DFT results

Zr6C2N, (101) film, about 10 Å thick ({301} on the underlying tetragonal axes) by WC → mean density of states in a window of roughly ±0.2 eV centred on EF 0.746 states/eV per atom
Pb2GeBr6 in #162, 2D slab, 1 layer by LDA → calculated band gap 2.35 eV
Mg3Hf2 in R-3m by PET-MAD-S 1.6 (machine-learned potential) → volume per atom 22.6 Å^3/atom
HfMn5O6 in #174 by r²SCAN (remark: not the ground state) → volume per atom 11.8 Å^3/atom
CaMgLaAg(1 1 0) slab in #99, 10.6 Å film by mBEEF (remark: doubtful: it includes the strain energy of another functional's geometry) → specific surface energy 0.71 J m⁻²
AgZnVO4 in #82 by HSE06 → a 5.174 angstrom, cell parameter along the c axis 8.191 angstrom, D_calc 4.365 g cm⁻³, mean NN distance 1.837 angstrom, shortest interatomic distance 1.702 angstrom
Au3Cu(3 1 1) slab in #221, 4.8 Å film by GGA-PBEsol → vacuum work function 5.15 eV
NaIn2I3 in #71 by LDA → harmonic average of the effective mass of holes over crystal directions 0.382 mₑ
PtNi2Cu3 in Cm by r²SCAN → volume per atom 11.8 Å^3/atom
BaCa2Br6(11-20) slab in #162, 3.7 Å film by WC (remark: doubtful: it includes the strain energy of another functional's geometry) → specific surface energy 0.26 J m⁻²
Y3PdAl5(10-10) slab in #189, 12.1 Å film by r²SCAN → specific surface energy 1.50 J m⁻²
PbGe2Br6, neutral Br vacancy (next to 2 Ge and 1 Pb) in a sheet, 27-atom cell by r²SCAN → CBM depth below vacuum 4.34 eV
Ti2VGe2(1 0 1) slab in #127, 9.3 Å film by r²SCAN → mean density of states in a window of roughly ±0.2 eV centred on EF 0.677 states/eV per atom
Ti2NbMoC4(11-20) slab in #166, 7.7 Å film by HISS → vacuum work function 3.95 eV
SrNi4P2 in Cmmm, (100) surface, 9.7 Å film by HSE06 (remark: doubtful: it includes the strain energy of another functional's geometry) → specific surface energy 1.37 J m⁻²
MgZr, thin film exposing the (001) face, about 10 Å thick ({100} on the underlying cubic axes), with Zn for the outermost Mg by HSE06 → calculated band gap 0.00 eV